Computed values

intermetallic Ba6Pd3Au in P21/m
functional: r2SCAN
net spin moment: 0.00 μB per atom

FeMo3S4 (iron molybdenum sulfide) in P-1
functional: r2SCAN
net spin moment: 0.00 μB per atom